When trigonal La6Ge3S14 (space group P3) is calculated with r2SCAN with spin–orbit coupling, the intrinsic charge-carrier density (n_i, 900 K) is 3.3e+16 per cm³.
We ran HSE06 with spin–orbit coupling on Ag2CdSiSe4 (space group I-42m) and found that its intrinsic charge-carrier density (n_i, 900 K) is 7.6e+15 per cm³.
When tetragonal BaSe2S (space group P-42_1m) is calculated with HSE06 with spin–orbit coupling, the intrinsic charge-carrier density (n_i, 900 K) is 1.7e+15 per cm³.
When Cu2HgGeSe2S2 (space group Fmm2) is calculated with r2SCAN with spin–orbit coupling (remark: The undoped crystal's own electrons and holes change the coefficient by 10 μV/K or more up to 10¹⁸ per cm³ at 300 K, up to 10¹⁹ at 600 K and up to 10²⁰ at 900 K, and the second set's often at heavier doping and lower temperature too. Those values, of which some even have their sign reversed, hang on the gap, and on giving electrons and holes the same relaxation time. r2SCAN usually makes a gap too narrow. HSE06 gives these bands a gap of 0.81 eV), the intrinsic charge-carrier density (n_i, 300 K) is 1.2e+17 per cm³, the intrinsic charge-carrier density (n_i, 600 K) is 2.7e+18 per cm³ and the intrinsic charge-carrier density (n_i, 900 K) is 1.1e+19 per cm³.
We ran r2SCAN with spin–orbit coupling on cubic Cd3ZnSe4 (space group P-43m) and found that its intrinsic charge-carrier density (n_i, 600 K) is 3.8e+14 per cm³ and its intrinsic charge-carrier density (n_i, 900 K) is 2.7e+16 per cm³.
When monoclinic Ba2LaAg5S6 (space group C2/m) is calculated with r2SCAN with spin–orbit coupling, the intrinsic charge-carrier density (n_i, 900 K) is 3.7e+15 per cm³.
When tetragonal MgCd4Te5 (space group I-4m2) is calculated with HSE06 with spin–orbit coupling, the intrinsic charge-carrier density (n_i, 900 K) is 1.1e+15 per cm³.
We ran r2SCAN with spin–orbit coupling on BaYCuSe3 (space group Cmcm) (remark: The undoped crystal's own electrons and holes change the coefficient by 10 μV/K or more up to 10¹⁸ per cm³ at 900 K, and the second set's often at heavier doping and lower temperature too. Those values hang on the gap, and on giving electrons and holes the same relaxation time. r2SCAN usually makes a gap too narrow. HSE06 gives these bands a gap of 1.68 eV) and found that its intrinsic charge-carrier density (n_i, 600 K) is 5.7e+14 per cm³ and its intrinsic charge-carrier density (n_i, 900 K) is 5.4e+16 per cm³.